{"formula": "clean TiN(100) vs. a-SiO2 with 4.1 OH/nm²", "case": "initial uptake of MoCl5 after the inhibitor butyltrihydroxysilane (100 Pa; a full layer wherever it stays), precursor at 10 Pa", "xc": "transition-state theory on optB88-vdW//r2SCAN+rVV10 (no better than guessing on published processes)", "remark": "r2SCAN+rVV10 missed its lab check on sticking probabilities; first steps on ideal surfaces, not a film's selectivity; one patch of a glass that a learned potential made; the slab has a lower form; this approach missed its lab check on selectivity; uptake on SiO2 is rough; uptake on TiN(100) is rough", "log10(rate on TiN(100) / rate on SiO2) at 250 °C": -49.3, "log10(rate on TiN(100) / rate on SiO2) at 400 °C": -38.7}